Computed values

HSE06 + SOC gives p-type carriers in La2AlN3 (#15) a Seebeck coefficient at 300 K (doping 1e+18 per cm³) of 615 μV/K, a Seebeck coefficient at 300 K (doping 1e+19 per cm³) of 417 μV/K, a Seebeck coefficient at 300 K (doping 1e+20 per cm³) of 224 μV/K and a Seebeck coefficient at 300 K (doping 1e+21 per cm³) of 74 μV/K.
r²SCAN + SOC predicts that holes in Y6Ge3S14 (P3) (remark: The undoped crystal's own electrons and holes change the coefficient by 10 μV/K or more up to 10¹⁸ per cm³ at 900 K, and the second set's often at heavier doping and lower temperature too. Those values hang on the gap, and on giving electrons and holes the same relaxation time. r2SCAN usually makes a gap too narrow. HSE06 gives these bands a gap of 1.98 eV; The holes are so heavy that they may hop rather than move in bands, which the calculation assumes) has a Seebeck coefficient at 300 K (doping 1e+18 per cm³) of 741 μV/K, a Seebeck coefficient at 300 K (doping 1e+19 per cm³) of 542 μV/K, a Seebeck coefficient at 300 K (doping 1e+20 per cm³) of 343 μV/K and a Seebeck coefficient at 300 K (doping 1e+21 per cm³) of 132 μV/K.
r²SCAN + SOC gives electrons in ilmenite-type ZnTiO3 (R-3) a Seebeck coefficient at 300 K (doping 1e+18 per cm³) of -809 μV/K, a Seebeck coefficient at 300 K (doping 1e+19 per cm³) of -611 μV/K, a Seebeck coefficient at 300 K (doping 1e+20 per cm³) of -412 μV/K and a Seebeck coefficient at 300 K (doping 1e+21 per cm³) of -214 μV/K.
r²SCAN + SOC predicts that holes in LuWO4Cl (P-1) has a Seebeck coefficient at 300 K (doping 1e+18 per cm³) of 704 μV/K, a Seebeck coefficient at 300 K (doping 1e+19 per cm³) of 506 μV/K, a Seebeck coefficient at 300 K (doping 1e+20 per cm³) of 309 μV/K and a Seebeck coefficient at 300 K (doping 1e+21 per cm³) of 114 μV/K.
r²SCAN + SOC predicts that p-type carriers in RbBrO3 (rubidium bromate) (#160) has a Seebeck coefficient at 300 K (doping 1e+18 per cm³) of 626 μV/K, a Seebeck coefficient at 300 K (doping 1e+19 per cm³) of 428 μV/K, a Seebeck coefficient at 300 K (doping 1e+20 per cm³) of 236 μV/K and a Seebeck coefficient at 300 K (doping 1e+21 per cm³) of 87 μV/K.
HSE06 + SOC gives electrons in BaTiGe2O7 (C2) (remark: The electrons are so heavy that they may hop rather than move in bands, which the calculation assumes) a Seebeck coefficient at 300 K (doping 1e+18 per cm³) of -760 μV/K, a Seebeck coefficient at 300 K (doping 1e+19 per cm³) of -561 μV/K, a Seebeck coefficient at 300 K (doping 1e+20 per cm³) of -363 μV/K and a Seebeck coefficient at 300 K (doping 1e+21 per cm³) of -168 μV/K.
HSE06 + SOC gives electrons as charge carriers in WMo3Te2Se6 (#156) a Seebeck coefficient at 300 K (doping 1e+18 per cm³) of -502 μV/K, a Seebeck coefficient at 300 K (doping 1e+19 per cm³) of -306 μV/K, a Seebeck coefficient at 300 K (doping 1e+20 per cm³) of -130 μV/K and a Seebeck coefficient at 300 K (doping 1e+21 per cm³) of -52 μV/K.
r²SCAN + SOC gives p-type carriers in MgZn2WN4 (#121) a Seebeck coefficient at 300 K (doping 1e+18 per cm³) of 525 μV/K, a Seebeck coefficient at 300 K (doping 1e+19 per cm³) of 332 μV/K, a Seebeck coefficient at 300 K (doping 1e+20 per cm³) of 183 μV/K and a Seebeck coefficient at 300 K (doping 1e+21 per cm³) of 107 μV/K.
HSE06 + SOC predicts that p-type carriers in HgZnS2 (#122) has a Seebeck coefficient at 300 K (doping 1e+18 per cm³) of 536 μV/K, a Seebeck coefficient at 300 K (doping 1e+19 per cm³) of 344 μV/K, a Seebeck coefficient at 300 K (doping 1e+20 per cm³) of 178 μV/K and a Seebeck coefficient at 300 K (doping 1e+21 per cm³) of 60 μV/K.
HSE06 + SOC predicts that electrons as charge carriers in Ca2MgAs2 (#36) has a Seebeck coefficient at 300 K (doping 1e+18 per cm³) of -401 μV/K, a Seebeck coefficient at 300 K (doping 1e+19 per cm³) of -211 μV/K, a Seebeck coefficient at 300 K (doping 1e+20 per cm³) of -67 μV/K and a Seebeck coefficient at 300 K (doping 1e+21 per cm³) of -31 μV/K.
r²SCAN + SOC gives p-type carriers in RuSi4P4 (#1) a Seebeck coefficient at 300 K (doping 1e+18 per cm³) of 546 μV/K, a Seebeck coefficient at 300 K (doping 1e+19 per cm³) of 350 μV/K, a Seebeck coefficient at 300 K (doping 1e+20 per cm³) of 179 μV/K and a Seebeck coefficient at 300 K (doping 1e+21 per cm³) of 82 μV/K.
HSE06 + SOC gives electrons in LaYS2F2 (P4mm) a Seebeck coefficient at 300 K (doping 1e+18 per cm³) of -393 μV/K, a Seebeck coefficient at 300 K (doping 1e+19 per cm³) of -203 μV/K and a Seebeck coefficient at 300 K (doping 1e+20 per cm³) of -63 μV/K.
r²SCAN + SOC predicts that p-type carriers in Ca4AsPO (#107) has a Seebeck coefficient at 300 K (doping 1e+18 per cm³) of 512 μV/K, a Seebeck coefficient at 300 K (doping 1e+19 per cm³) of 316 μV/K, a Seebeck coefficient at 300 K (doping 1e+20 per cm³) of 144 μV/K and a Seebeck coefficient at 300 K (doping 1e+21 per cm³) of 56 μV/K.
r²SCAN + SOC predicts that electrons as charge carriers in AgGa2AsSe2 (#119) (remark: The undoped crystal's own electrons and holes change the coefficient by 10 μV/K or more up to 10¹⁸ per cm³ at 600 K and up to 10¹⁸ at 900 K, and the second set's often at heavier doping and lower temperature too. Those values hang on the gap, and on giving electrons and holes the same relaxation time. r2SCAN usually makes a gap too narrow. HSE06 gives these bands a gap of 0.84 eV) has a Seebeck coefficient at 300 K (doping 1e+18 per cm³) of -172 μV/K and a Seebeck coefficient at 300 K (doping 1e+19 per cm³) of -58 μV/K.
HSE06 + SOC predicts that holes in orthorhombic CaHfO3 (Pnma) has a Seebeck coefficient at 300 K (doping 1e+18 per cm³) of 584 μV/K, a Seebeck coefficient at 300 K (doping 1e+19 per cm³) of 389 μV/K, a Seebeck coefficient at 300 K (doping 1e+20 per cm³) of 214 μV/K and a Seebeck coefficient at 300 K (doping 1e+21 per cm³) of 93 μV/K.
HSE06 + SOC gives p-type carriers in anti-Ruddlesden–Popper Ba4As2O a Seebeck coefficient at 300 K (doping 1e+18 per cm³) of 395 μV/K, a Seebeck coefficient at 300 K (doping 1e+19 per cm³) of 207 μV/K, a Seebeck coefficient at 300 K (doping 1e+20 per cm³) of 76 μV/K and a Seebeck coefficient at 300 K (doping 1e+21 per cm³) of 55 μV/K.
HSE06 + SOC predicts that holes in Sr6TeSe2S3 (C2/m) has a Seebeck coefficient at 300 K (doping 1e+18 per cm³) of 454 μV/K, a Seebeck coefficient at 300 K (doping 1e+19 per cm³) of 262 μV/K, a Seebeck coefficient at 300 K (doping 1e+20 per cm³) of 109 μV/K and a Seebeck coefficient at 300 K (doping 1e+21 per cm³) of 23 μV/K.
HSE06 + SOC predicts that electrons as charge carriers in Zn2Mo3O8 (#186) (remark: The electrons are so heavy that they may hop rather than move in bands, which the calculation assumes) has a Seebeck coefficient at 300 K (doping 1e+18 per cm³) of -793 μV/K, a Seebeck coefficient at 300 K (doping 1e+19 per cm³) of -595 μV/K, a Seebeck coefficient at 300 K (doping 1e+20 per cm³) of -396 μV/K and a Seebeck coefficient at 300 K (doping 1e+21 per cm³) of -196 μV/K.
HSE06 + SOC predicts that p-type carriers in Na3In(PO4)2 (#12) has a Seebeck coefficient at 300 K (doping 1e+18 per cm³) of 603 μV/K, a Seebeck coefficient at 300 K (doping 1e+19 per cm³) of 406 μV/K, a Seebeck coefficient at 300 K (doping 1e+20 per cm³) of 217 μV/K and a Seebeck coefficient at 300 K (doping 1e+21 per cm³) of 84 μV/K.
r²SCAN + SOC gives electrons as charge carriers in Ag2ZnSiTe4 (#121) (remark: The undoped crystal's own electrons and holes change the coefficient by 10 μV/K or more up to 10¹⁸ per cm³ at 600 K and up to 10¹⁹ at 900 K, and the second set's often at heavier doping and lower temperature too. Those values hang on the gap, and on giving electrons and holes the same relaxation time. r2SCAN usually makes a gap too narrow. HSE06 gives these bands a gap of 0.75 eV) a Seebeck coefficient at 300 K (doping 1e+18 per cm³) of -218 μV/K, a Seebeck coefficient at 300 K (doping 1e+19 per cm³) of -125 μV/K and a Seebeck coefficient at 300 K (doping 1e+20 per cm³) of -64 μV/K.
r²SCAN + SOC gives p-type carriers in Mg2CdSe3 (#9) a Seebeck coefficient at 300 K (doping 1e+18 per cm³) of 578 μV/K, a Seebeck coefficient at 300 K (doping 1e+19 per cm³) of 381 μV/K, a Seebeck coefficient at 300 K (doping 1e+20 per cm³) of 196 μV/K and a Seebeck coefficient at 300 K (doping 1e+21 per cm³) of 67 μV/K.
HSE06 + SOC predicts that electrons in Ba2TeSe (Pmmn) has a Seebeck coefficient at 300 K (doping 1e+18 per cm³) of -486 μV/K, a Seebeck coefficient at 300 K (doping 1e+19 per cm³) of -292 μV/K, a Seebeck coefficient at 300 K (doping 1e+20 per cm³) of -120 μV/K and a Seebeck coefficient at 300 K (doping 1e+21 per cm³) of -30 μV/K.
r²SCAN + SOC gives electrons as charge carriers in orthorhombic CsAgCl2 a Seebeck coefficient at 300 K (doping 1e+18 per cm³) of -380 μV/K, a Seebeck coefficient at 300 K (doping 1e+19 per cm³) of -192 μV/K and a Seebeck coefficient at 300 K (doping 1e+20 per cm³) of -58 μV/K.
r²SCAN + SOC predicts that p-type carriers in MgGaAlTe3Se (#1) has a Seebeck coefficient at 300 K (doping 1e+18 per cm³) of 495 μV/K, a Seebeck coefficient at 300 K (doping 1e+19 per cm³) of 303 μV/K, a Seebeck coefficient at 300 K (doping 1e+20 per cm³) of 152 μV/K and a Seebeck coefficient at 300 K (doping 1e+21 per cm³) of 73 μV/K.